Calculated properties

Task: estimate the DFT (r2SCAN) result for Ge4 Hf2 Ni4 Ti1 (space group Immm, #71) (uniaxial strain ε = +1.6% along [010]).
Answer: calculated band gap 0.00 eV